Calculated properties

According to PW6B95-D3(BJ)//ωB97X-D3(BJ), the gas-phase oxygen transfer Rh(EtCp) + N2O → RhO(EtCp) + N2 (remark: the same calculation in ωB97M-V missed its lab check on transition metals' reaction enthalpies) has an enthalpy change of the reaction at 298 K of -254.6 kJ/mol.

At the ωB97M-V//ωB97X-D3(BJ) level, the gas-phase ligand exchange Al(CH3)2Cl + BBr3 → Al(CH3)BrCl + BBr2CH3 (remark: not checked against measurements) shows an enthalpy change of the reaction at 298 K of -107.0 kJ/mol, a Δ_rG(100 °C, 1 bar) of -110.7 kJ/mol, a Δ_rG(200 °C, 1 bar) of -111.6 kJ/mol, a Δ_rG(300 °C, 1 bar) of -112.4 kJ/mol and a Δ_rG(400 °C, 1 bar) of -113.1 kJ/mol.

According to r2SCAN-D4//ωB97X-D3(BJ), the Ta(CH2)(CH3)2Cl2 + CH4 abstraction channel of the gas-phase Ta(CH3)3Cl2 + CH3 reaction (remark: the same calculation in ωB97M-V missed its lab check on transition metals' reaction enthalpies) has an enthalpy change of the reaction at 298 K of -32.7 kJ/mol.

At the CCSD(T)//ωB97X-D3(BJ) level, the gas-phase reaction Ru(OH)2F3 + H2O → Ru(OH)3F2 + HF (remark: the same calculation in ωB97M-V missed its lab check on transition metals' reaction enthalpies) shows an enthalpy change of the reaction at 298 K of -31.2 kJ/mol.

At the r2SCAN-D4//ωB97X-D3(BJ) level, the gas-phase silylation Pt(CH3)2(CO)2 + Si2H6 → Pt(SiH3)(CH3)(CO)2 + SiH3CH3 (remark: not checked against measurements) shows an enthalpy change of the reaction at 298 K of -77.4 kJ/mol.

According to ωB97M-V//ωB97X-D3(BJ), the gas-phase reaction Hf(MeCp)2(CH3)2 + Si(OH)(NH2)3 → Hf(OSi(NH2)3)(MeCp)(CH3)2 + MeCpH (second reactant: a molecular model of a silanol on nitride; surface modeled: silicon nitride; MeCpH: 1-methylcyclopentadiene) (remark: not checked against measurements; the new group bends back onto the metal, which a surface may not allow) has an enthalpy change of the reaction at 298 K of -8.6 kJ/mol, a Δ_rG(100 °C, 1 bar) of -11.8 kJ/mol, a Δ_rG(200 °C, 1 bar) of -11.8 kJ/mol, a Δ_rG(300 °C, 1 bar) of -11.6 kJ/mol and a Δ_rG(400 °C, 1 bar) of -11.1 kJ/mol.

At the PBE0-D3(BJ)//ωB97X-D3(BJ) level, the gas-phase ligand exchange Hf(N(CH3)2)3Cp + AlCl3 → Hf(N(CH3)2)3Cl + AlCpCl2 (remark: not checked against measurements) shows an enthalpy change of the reaction at 298 K of 6.4 kJ/mol.

According to ωB97M-V//ωB97X-D3(BJ), the gas-phase reaction MoOCl3I + HI → MoOCl2I2 + HCl (remark: this method missed its lab check on transition metals' reaction enthalpies) has an enthalpy change of the reaction at 298 K of 1.5 kJ/mol, a Δ_rG(100 °C, 1 bar) of 0.5 kJ/mol, a Δ_rG(200 °C, 1 bar) of 0.7 kJ/mol, a Δ_rG(300 °C, 1 bar) of 0.9 kJ/mol and a Δ_rG(400 °C, 1 bar) of 1.2 kJ/mol.

At the r2SCAN-D4//ωB97X-D3(BJ) level, the gas-phase ligand exchange Cu(P(CH3)3)(acac) + SiH2Cl2 → Cu(P(CH3)3)Cl + SiH2ClOC(CH3)(CHC(CH3)(O)) (acac: acetylacetonate) (remark: not checked against measurements) shows an enthalpy change of the reaction at 298 K of -21.8 kJ/mol.

At the ωB97M-V//ωB97X-D3(BJ) level, the gas-phase protolysis Pt(MeCp)(CH3)3 + HBr → Pt(CH3)3Br + MeCpH (MeCpH: 1-methylcyclopentadiene) (remark: this method missed its lab check on transition metals' reaction enthalpies) shows an enthalpy change of the reaction at 298 K of 31.2 kJ/mol, a Δ_rG(100 °C, 1 bar) of 12.2 kJ/mol, a Δ_rG(200 °C, 1 bar) of 7.3 kJ/mol, a Δ_rG(300 °C, 1 bar) of 2.6 kJ/mol and a Δ_rG(400 °C, 1 bar) of -2.0 kJ/mol.

According to CCSD(T)//ωB97X-D3(BJ), the gas-phase reaction AlH(CH3)2 + HBr → Al(CH3)2Br + H2 has an enthalpy change of the reaction at 298 K of -160.3 kJ/mol.

At the r2SCAN-D4//ωB97X-D3(BJ) level, the gas-phase ligand exchange Ti(CH3)Cl3 + Al(N(CH3)2)3 → Ti(N(CH3)2)(CH3)Cl2 + Al(N(CH3)2)2Cl (remark: not checked against measurements) shows an enthalpy change of the reaction at 298 K of -33.0 kJ/mol.

According to r2SCAN-D4//ωB97X-D3(BJ), the gas-phase reaction TaCl5 + HBr → TaBrCl4 + HCl (remark: the same calculation in ωB97M-V missed its lab check on transition metals' reaction enthalpies) has an enthalpy change of the reaction at 298 K of 3.4 kJ/mol.

At the PBE0-D3(BJ)//ωB97X-D3(BJ) level, the gas-phase silylation Pt(MeCp)(CH3)3 + Si2Cl6 → Pt(SiCl3)(MeCp)(CH3)2 + SiCl3CH3 (remark: not checked against measurements) shows an enthalpy change of the reaction at 298 K of -170.1 kJ/mol.

At the CCSD(T)//ωB97X-D3(BJ) level, the gas-phase protolysis Pt(CH3)Cl(CO)2 + HCl → PtCl2(CO)2 + CH4 (remark: the same calculation in ωB97M-V missed its lab check on transition metals' reaction enthalpies) shows an enthalpy change of the reaction at 298 K of -59.4 kJ/mol.

At the PW6B95-D3(BJ)//ωB97X-D3(BJ) level, the gas-phase reaction Ti(CH3O)3Br + CH3OH → Ti(CH3O)4 + HBr (remark: the same calculation in ωB97M-V missed its lab check on transition metals' reaction enthalpies) shows an enthalpy change of the reaction at 298 K of 37.0 kJ/mol.

According to PW6B95-D3(BJ)//ωB97X-D3(BJ), the gas-phase abstraction Ti(CH3)Cl3 + Cl → Ti(CH2)Cl3 + HCl (remark: the same calculation in ωB97M-V missed its lab check on transition metals' reaction enthalpies) has an enthalpy change of the reaction at 298 K of -16.8 kJ/mol.

At the PBE0-D3(BJ)//ωB97X-D3(BJ) level, the gas-phase reaction Rh[MeC(NMe)2](CO)2 + Br → Rh(CH3NC(CH3)NCH2)(CO)2 + HBr (Me-amd: N,N'-dimethylacetamidinate) (remark: the same calculation in ωB97M-V missed its lab check on transition metals' reaction enthalpies) shows an enthalpy change of the reaction at 298 K of -14.0 kJ/mol.

According to PW6B95-D3(BJ)//ωB97X-D3(BJ), MoBr4 + N2O → MoOBr4 + N2 (O transfer, gas phase) (remark: the same calculation in ωB97M-V missed its lab check on transition metals' reaction enthalpies) has an enthalpy change of the reaction at 298 K of -238.1 kJ/mol.

At the PBE0-D3(BJ)//ωB97X-D3(BJ) level, the formation of Ti(SiClF2)(CH3)Cl2 from Ti(CH3)Cl3 and SiF2 via gas-phase insertion (remark: the same calculation in ωB97M-V missed its lab check on transition metals' reaction enthalpies) shows an enthalpy change of the reaction at 298 K of -56.0 kJ/mol.

According to PW6B95-D3(BJ)//ωB97X-D3(BJ), the gas-phase reaction GeCl4 + PH3 → GeCl3PH2 + HCl has an enthalpy change of the reaction at 298 K of 25.1 kJ/mol.

According to PBE0-D3(BJ)//ωB97X-D3(BJ), the gas-phase ligand exchange Ir(acac)(cod) + TiCl4 → Ir(cod)Cl + Ti(acac)Cl3 (acac: acetylacetonate, cod: 1,5-cyclooctadiene) (remark: not checked against measurements) has an enthalpy change of the reaction at 298 K of 34.6 kJ/mol.

According to PW6B95-D3(BJ)//ωB97X-D3(BJ), the homogeneous gas reaction in which ScHCl2 and SiH4 swap ligands to yield ScH2Cl and SiH3Cl (remark: not checked against measurements) has an enthalpy change of the reaction at 298 K of 143.2 kJ/mol.

At the PW6B95-D3(BJ)//ωB97X-D3(BJ) level, the gas-phase protolysis Si(CH3)(N(CH3)2)(NH2)2 + NH3 → Si(N(CH3)2)(NH2)3 + CH4 shows an enthalpy change of the reaction at 298 K of -71.8 kJ/mol.